Calculated properties

splitting of AlH(CH$_{3}$)$_{2}$* into AlH(CH$_{3}$)* and CH$_{3}$* on the aluminum-terminated (001) face of theta-CuAl$_{2}$ after preadsorption of 21.9 copper atoms per square nanometer, simulation cell of 1.46 nm² in the surface plane by rev-vdW-DF2 (remark: the layer has a lower arrangement that the search missed; the surface itself rearranges; counts from the reactant's rearranged layer; the top may be too high, as its layer is in a higher form than the reactant's; the layer is metastable) => Al-C distance in the transition state (breaking bond) 2.94 Å, magnitude of the transition state's imaginary frequency (rigid slab) 77 cm-1, net Bader charge on the adsorbate in the transition state 0.36 e, zero-point correction to the forward barrier -0.03 eV
amorphous HfO$_{2}$ with 6.7 OH per 100 Å² of surface, reaction [C2H5O]* + Ru(tmm)(CO)3 → [C2H5O]Ru(tmm)(CO)2* + CO (Ru(tmm)(CO)3 = tricarbonyl(trimethylenemethane)ruthenium) at a full inhibitor layer of ethanol (bound by EtOH + OH* → C2H5O* + H2O; 5.9 per nm²), less one molecule per cell,, lateral cell area: 1.19 nm² by optB88-vdW//r2SCAN+rVV10 (remark: not checked against measurements; one patch of a glass that a learned potential made) => reaction energy (from the separated reactants to the adsorbed products) 1.39 eV, reaction energy (from the separated reactants to the separated products) 1.86 eV
loss of N(CH$_{3}$)$_{3}$ from surface-bound AlH$_{2}$(N(CH$_{3}$)$_{3}$), giving AlH$_{2}$* + N(CH$_{3}$)$_{3}$*, on Al/Ni-terminated NiAl(110) by harmonic transition-state theory on optB88-vdW//rev-vdW-DF2 (remark: the same calculation in rev-vdW-DF2 missed its lab check on barriers) => log10 of the forward rate constant in s⁻¹ (200 °C) 6.8, log10 of the forward rate constant in s⁻¹ (300 °C) 8.0, log10 of the forward rate constant in s⁻¹ (400 °C) 8.8, log10 of the backward rate constant in s⁻¹ (300 °C, per site at unit coverages) 8.7
peroxide O-O bond arising from self-trapping of holes (net charge +2) in InGaZnO$_{4}$ glass cooled at 3 K ps⁻¹, within a few Å of an O atom contributing to the VBM, initially fourfold coordinated by Ga (1.82 Å) and Zn (1.98, 2.02, 2.11 Å) by HSE06 hybrid DFT (remark: a learned potential made the glass; not checked against measurements, and a related check on crystals missed; a single hole may be bound too weakly; one site in one model) => effective correlation energy U -0.62 eV
W(110) (clean surface), reaction SiH2(NEt2)2 → SiH(NEt2)2* + H* (SiH2(NEt2)2 = bis(diethylamino)silane) at a full inhibitor layer of butanethiol (bound by BuSH → C4H9* + S* + ½ H2; 2.7 per nm²), 1.48 nm² periodic slab, gas held at 10 Pa by transition-state theory on r2SCAN+rVV10 (remark: not checked against measurements; assumes that the H is carried off; from a constrained structure, not a true saddle; the inhibitors move aside, over an unknown barrier; the top may be a constrained point on the way into the layer; with estimated vibrations) => log10 of the net rate per site in s⁻¹, ignoring competing reactions (150 °C) -8.3, log10 of the net rate per site in s⁻¹, ignoring competing reactions (250 °C) -7.3, log10 of the net rate per site in s⁻¹, ignoring competing reactions (350 °C) -6.6
the gas-phase dissociative ionization e⁻ + Mo(C2H4)(CO)5 → Mo(C2H4)(CO)4 + CO⁺ + 2 e⁻ by r2SCAN-D4//ωB97X-D3(BJ) (remark: not checked against measurements) => thermochemical threshold energy at 0 K 15.41 eV
free pair of neutral vanadium and ruthenium atoms, lowest-lying electronic state obtained by scalar-relativistic r2SCAN => highest occupied orbital energy (0.25 Å apart) -4.33 eV, highest occupied orbital energy (0.3 Å apart) -6.50 eV, highest occupied orbital energy (0.35 Å apart) -6.41 eV, highest occupied orbital energy (0.4 Å apart) -4.88 eV, highest occupied orbital energy (0.45 Å apart) -3.36 eV, highest occupied orbital energy (0.5 Å apart) -2.98 eV
the gas-phase dissociative electron attachment e⁻ + Ta(NtBu)F → Ta(NtBu)⁻ + F by ωB97M-V//ωB97X-D3(BJ) (remark: not checked against measurements; spin-contaminated) => thermochemical threshold energy at 0 K 5.74 eV
WC (P-6m2), interstitial Ru by r2SCAN meta-GGA => Bader charge of Ru -0.38 e, magnetic moment of Ru 0.0 μB, relaxation volume 22.1 Å³, shortest Ru-C distance 1.84 Å, shortest Ru-W distance 2.32 Å
zincblende Si$_{0.5}$Ge$_{0.5}$ (F-43m), $\mathrm{Ir_{Si}}$, ordered phase of the alloy, minimum-energy defect configuration at each q by HSE06 hybrid DFT (remark: not checked against measurements) => relaxation volume (charge +1, Fermi level at the valence band top) -0.3 Å³, relaxation volume (charge +1, Fermi level at the conduction band bottom) -3.2 Å³, slope of the formation energy with tensile biaxial strain in the (001) plane (charge +1, Fermi level at the valence band top) 2 meV/%, slope of the formation energy with tensile strain under uniaxial stress along [110] (charge +1, Fermi level at the valence band top) 1 meV/%
anatase-type TiO$_{2}$ with 3 Ga on the Ti sublattice and 1 Ga in interstitial positions per 12 formula units, lowest-energy configuration in the search, zero-stress geometry, symmetry P1, a ≤ b along the parent anatase axes, single-domain crystal at constant strain, 0 K by DFT-LDA (remark: the same calculation in r2SCAN+rVV10 missed its lab check) => mean static permittivity 33.4, static permittivity along a 41.4, static permittivity along b 36.4, static permittivity along c 22.4
surface reaction CCHCCHO_ads → CCHCCO_ads + H_ads on single-crystal Ru(10-11) by rev-vdW-DF2 (remark: this method missed its lab check) => activation barrier from the adsorbed reactant 0.66 eV
gallium monoarsenide (GaAs), nearest-neighbor $\mathrm{N_{As}}$–$\mathrm{H_{i}}$ pair, charge +1, C3v symmetry, local vibrational mode: the 3rd highest of 4, 2-fold degenerate by r2SCAN meta-GGA => isotope shift of the harmonic wavenumber (D in place of the defect's H) -17.4 cm-1, harmonic H/D wavenumber ratio (D in place of the defect's H) 1.042, isotope shift of the harmonic wavenumber (¹⁵N in place of ¹⁴N at the defect's N) -12.4 cm-1
a 3-atom Sn cluster on bare AlN(10-10), unreacted with the surface by DFT (PBEsol) (remark: the same calculation in r2SCAN+rVV10 missed its lab check) => energy of the heaped or upright form less the flat-lying form 1.21 eV
3-layer stack of InSe in AbbA CaaC AccA stacking, site order: bottom to top, uppercase = anion by optB86b-vdW (remark: not checked against measurements) => lattice constant (fixed at the lone layer's) 4.022 Å, interlayer binding energy (per interface) 18.67 meV/Å², electrostatic potential step (vacuum above minus below) 6.9 mV, out-of-plane 2D polarization (positive upward) 0.061 pC/m
monoclinic (P21/c) Hf$_{0.5}$Zr$_{0.5}$O$_{2}$ where Nb occupies 6.25% of the cation sites and N occupies 3.12% of the anion sites, unstressed, disorder represented by a single Hf$_{15}$Zr$_{15}$Nb$_{2}$O$_{62}$N$_{2}$ quasirandom cell by r2SCAN+rVV10 => effective coordination number of Nb 6.3, mean bond length of Nb 2.057 Å, effective coordination number of Hf 6.7, mean bond length of Hf 2.128 Å, effective coordination number of Zr 6.7, mean bond length of Zr 2.140 Å
gas-phase dissociative electron attachment e⁻ + Ru(acac)(cod) → Ru(cod) + acac⁻, acac: acetylacetonato, cod: 1,5-cyclooctadiene by B2GP-PLYP-D3(BJ)//ωB97X-D3(BJ) (remark: not checked against measurements) => thermochemical threshold energy at 0 K 1.37 eV
pseudomorphic Co on Ag(110) by r2SCAN+rVV10 (remark: this method missed its lab check on wetting; two layers have merged into one denser, buckled layer; the reference is hcp Co, though this method puts fcc lower) => energy per atom to add monolayer 2 from the unstrained bulk metal 0.65 eV, energy per atom to add monolayer 3 from the unstrained bulk metal -0.03 eV
titanium disilicide (TiSi$_{2}$) (Fddd), Si-site Sb at a (001) planar stacking fault (SF), displacement vector 1/4[110], lattice parameters b < a < c by PBEsol on r2SCAN geometries (remark: not checked against measurements) => segregation energy (on the site nearest the fault plane, negative if bound) -0.142 eV
perovskite SrTiO$_{3}$:Ba (1 Ba_Sr per 4 f.u.), (001) film clamped to the lattice of SrRuO3, space group Pm, pseudocubic axes a ≤ b by DFT-LDA (remark: the same calculation in r2SCAN+rVV10 missed its lab check; for one orientation of the dopants; the cell is polar, so this may be a frozen ferroelectric's response; its symmetry isn't settled; r2SCAN+rVV10 missed a lab check of how strain shifts anatase's soft mode; omits the quantum motion that keeps real SrTiO3 non-polar) => soft-mode frequency along a -10 cm-1, soft-mode frequency along b -10 cm-1, soft-mode frequency along c 99 cm-1, soft-mode share of the ionic permittivity along a 0.32, soft-mode share of the ionic permittivity along b 0.32, soft-mode share of the ionic permittivity along c 0.33
an isolated pair of neutral Li and Zn atoms, lowest electronic state found, spin-unrestricted by scalar-relativistic CCSD(T) (remark: unlike r2SCAN's) => net number of unpaired spins (0.5 Å apart) 1
N dangling bond (backed by three Ga) with O in place of the N near the interface of SiO2 on the polar faces of GaN, 1.1 Å deep in GaN, interface 2, N-face (000-1) GaN/SiO$_{2}$ by HSE06 hybrid DFT (remark: one site in one model; shallow levels aren't counted) => stable charge across the gap of GaN 0.00 e
amorphous indium gallium zinc oxide with an atomic ratio of In:Ga:Zn = 1:3:6, O atom (bonded to 1 Ga and 3 Zn; 3.95 Å from the defect) at interstitial H (charge +1; as a hydroxyl; nearest metals Zn at 2.5 Å, Zn at 2.7 Å, In at 2.7 Å, Zn at 2.7 Å and Ga at 2.8 Å) by HSE06 on r2SCAN geometries (remark: such values missed their lab check; a learned potential made the glass; includes a lasting rearrangement of the glass) => quadrupole coupling C_Q of ¹⁷O -3.60 MHz
H interstitial in amorphous In-Ga-Zn-O (In:Ga:Zn = 3:1:1), averaged over samples, E$_{F}$ at the CBM, relative to ½H$_{2}$ by r2SCAN meta-GGA (remark: a learned potential made the glass; the activation energy is too high, to judge by measurements) => lowest formation energy plus long-range migration barrier (charge +1) -0.13 eV
H loss from MoH$_{2}$* to give MoH* and H* on the Si-terminated (10-11) facet of hexagonal-phase MoSi$_{2}$ by harmonic transition-state theory on rev-vdW-DF2 (remark: this method missed its lab check on barriers; the barrier may be far too high, as the path may not begin at the reactant's lowest pose) => log10 of the backward rate constant in s⁻¹ (300 °C, per site at unit coverages) 9.7
layered hexagonal Al$_{0.75}$Sc$_{0.25}$N alloyed with Y (8.33% of the cation sublattice), flat layers imposed, pinned to the wurtzite polymorph's (0001) surface mesh, biaxial in-plane strain of +1%, cation disorder from a single Al$_{32}$Sc$_{12}$Y$_{4}$N$_{48}$ SQS by r2SCAN+rVV10 => volume per cation site 21.51 Å³, c/a ratio 1.362, mean in-plane stress (positive if tensile) -18.5 GPa
Be-doped monoclinic ZrO$_{2}$ (P21/c) with Be on 3.12% of cation sites and charge-compensating vacancies on 1.56% of O sites, Zr$_{31}$BeO$_{63}$ SQS supercell, one configuration, matched to the polar phase's (111) plane at +2% biaxial strain, own lowest-energy orientation by r2SCAN meta-GGA (remark: not checked against measurements) => mean static permittivity (at fixed strain) 21.7, static permittivity normal to the film (at fixed strain, with its long axis at about 55° to the film's normal, its twofold axis at about 55° to the film's normal and the normal within its obtuse angle) 21.7, mean optical permittivity 4.93, lowest principal static permittivity (at fixed strain) 19.0, middle principal static permittivity (at fixed strain) 22.4, highest principal static permittivity (at fixed strain) 23.6
CF$_{3}$CHCF$_{3}$⁻ + H dissociation channel of electron attachment to an isolated CF$_{3}$CH$_{2}$CF$_{3}$ molecule, parent molecule: 1,1,1,3,3,3-hexafluoropropane by ωB97M-V//ωB97X-D3(BJ) (remark: not checked against measurements) => thermochemical threshold energy at 0 K 1.84 eV
surface reaction SiH$_{2}$I_ads → SiH$_{2}$_ads + I_ads on NiSi(010) terminated by both Ni and Si atoms (axis convention b < a < c) by RPBE//rev-vdW-DF2 => activation barrier from the adsorbed reactant 0.21 eV
two-dimensional SnTe monolayer with the SnS-type lattice, paraelectric structure with the lattice parameters of the polar phase, at a biaxial strain of -2% by DFT (PBEsol) (remark: not checked against measurements; it has no polar well) => energy relative to the polar form 0.00 meV per 4-atom cell
TiN(001)/m-ZrO$_{2}$(010)/TiN(001) stack with 5.5 extra O atoms per nm², O atom (bonded to 4 Zr at 2.16 to 2.46 Å; 2.8 Å from the defect's centre; 4.4 Å into the monoclinic ZrO2(010) from the electrode's outer plane) at Cl on O's site (2.1 Å into the monoclinic ZrO2(010) from the electrode's outer plane) in a stack by PBEsol ΔSCF on r2SCAN geometries (remark: atoms' shifts narrowly missed their lab check; one small model of the interface) => core-level O 1s binding-energy shift (relative to the same atom without the defect) -0.28 eV, initial-state part of the O 1s shift (relative to the same atom without the defect) -0.20 eV, final-state (screening) part of the O 1s shift (relative to the same atom without the defect) -0.08 eV
SiCl2CH2CHCH2 adsorbed on Si-terminated CoSi2(111) by rev-vdW-DF2 => shortest bond from adsorbate C to surface Co 2.08 Å, shortest bond from adsorbate C to surface Si 2.18 Å, shortest bond from adsorbate Si to surface Co 2.29 Å, shortest bond from adsorbate Si to surface Si 2.79 Å, longest C-C bond length within the adsorbate 1.52 Å, C-Si bond length within the adsorbate 1.91 Å